{"formula": "monoclinic WPt2Ni2", "sg": "#12", "case": "neutral vacancy on the W sublattice, 30-atom supercell, referenced to the pure elements", "xc": "PBEsol", "formation energy [eV]": 3.34}
{"formula": "Pd5BiAs", "sg": "P4/mmm", "case": "neutral Bi-on-Pd antisite (11-fold site), 28-atom cell, from the pure elements", "xc": "LDA", "formation energy [eV]": 2.13}
{"formula": "hexagonal EuCuSb", "sg": "#194", "case": "neutral antisite Sb on the Cu sublattice, 24-atom supercell, referenced to the pure elements", "xc": "HSE06", "remark": "doubtful: it includes the strain energy of another functional's geometry", "formation energy [eV]": 1.98}
{"formula": "PbFCl-type calcium hydride chloride", "sg": "#129", "case": "neutral vacancy on the Cl sublattice, 48-atom supercell, referenced to the pure elements", "xc": "r2SCAN", "formation energy [eV]": 4.67}